Simulation summary

With WC, we obtain for Sc<sub>4</sub>PN<sub>3</sub> (No. 221) (remark: doubtful: it includes the strain energy of another functional's geometry) a formation energy referenced to the Fm-3m phases of ScN and ScP of 355.6 meV/atom.